Computed values

At the HSE06 on r2SCAN geometries level, a Ga atom (bonded to 4 O at 1.83 to 1.87 Å) in amorphous In-Ga-O with In:Ga = 1:2 (pristine structure from quench run 2) (remark: such values missed their lab check; a learned potential made the glass) shows a gallium-71 quadrupolar coupling C_Q of 8.8 MHz. At the ωB97X-D3(BJ) level, the transition state of the gas-phase protolysis Ru(EtCp)(dmpd) + HCl → Ru(EtCp)Cl + Hdmpd (singlet path, step 2 of 2; Hdmpd: 2,4-dimethyl-1,3-pentadiene, dmpd: 2,4-dimethylpentadienyl) shows a H-C bond distance (bond that forms during the reaction) of 1.13 Å and a H–C Mayer BO (bond made in the reaction) of 0.81. According to scalar-relativistic Hartree-Fock, an isolated pair of neutral Mg and Bi atoms (lowest electronic state found, head-on collision, by centre-of-mass energy) (remark: not checked against measurements) has an apsis of the collision at 300 eV of 0.821 Å, an apsis of the collision at 1000 eV of 0.571 Å and an apsis of the collision at 3000 eV of 0.3944 Å. According to ωB97M-V/SMD//B3LYP-D4, the aqueous cleavage of the Si-H bond of SiH(SiH3)2-H (a cluster model of silicon) by two HF (associative mechanism, 3 additional explicit waters, preformed etchant complex at 1 mol/L) (remark: this method missed its lab check) has an electronic part (gas phase) of the Gibbs activation barrier at 25 °C of 93.0 kJ/mol, a ΔΔG‡_solv (continuum model, 25 °C) of -52.3 kJ/mol, a zero-point energy contribution to the Gibbs free energy of activation at 25 °C of -0.6 kJ/mol, a thermal contribution to the activation enthalpy (excluding zero-point energy) at 25 °C of -0.6 kJ/mol and an entropic component of the activation free energy (−TΔS, 25 °C) of 53.1 kJ/mol.